DFT results

| crystal | space group | case | method | remark | magnetization M [μ_B/atom] | experimental value |
|---|---|---|---|---|---|---|
| WCrPd6 | Pmm2, #25 | - | DFT-HSE06 | - | 0.02 | - |
| ReF6 | R-3, #148 | under 4 GPa pressure | DFT (LDA) | - | 0.14 | - |
| Fe | Fm-3m, #225 | uudd state | AM05 | - | 0.00 | Fe (cubic): saturation moment per atom = 2.22 μB (low temperature) |
| CsCl-type CoSi | Pm-3m, #221 | ε_[001] = +1.6%, uniaxial | DFT-PBEsol | - | 0.24 | - |
| Ta3Fe2Cu | P4/mmm | - | DFT (LDA) | - | 0.26 | - |
| B20 MnSi | P2_13, #198 | - | DFT-r2SCAN | - | 1.01 | saturation moment per atom = 0.2 μB (magnetization measurement) |
| AlB2-type CrB2 | P6/mmm, #191 | ε_biax = +1.5% in the (0001) plane | vdW-DF-cx | - | 0.13 | - |
| hematite (Fe2O3) | - | under 5 GPa pressure | HSE12s | doubtful: the result may owe much to the strain of another method's geometry | 0.40 | Fe2O3 (α (hematite), R-3c) at ambient pressure: saturation moment per atom = 0.002 μB (in a saturating field, along perpendicular to [111], weak ferromagnetic moment of canted antiferromagnet) |
| Np2Rh2Sn | P4/mbm | +3% uniaxial strain along [001], other dimensions held | rVV10 | - | 1.35 | - |
| Co2Pt | C2/m | spins 90° spiral | DFT (LDA) | - | 0.00 | - |
| Ni2CoIn2 | P3m1, #156 | - | DFT-r2SCAN | - | 0.38 | - |
| MnNi6In | P4/mmm | - | MS1 | - | 0.85 | - |